When the (100) facet of SmPd2Ga2 (I4/mmm) (4.1 Å film) is calculated with LDA, the mean nearest-neighbour distance is 2.555 angstrom, the vertical distance between the film's topmost and bottommost nuclei is 2.600 angstrom and the smallest interatomic separation is 2.440 angstrom.

When the (11-20) facet of WC-type chromium monocarbide (6.7 Å film) is calculated with PBEsol (remark: doubtful), the mean nearest-neighbour distance is 1.946 angstrom, the vertical distance between the film's topmost and bottommost nuclei is 5.161 angstrom and the smallest interatomic separation is 1.872 angstrom.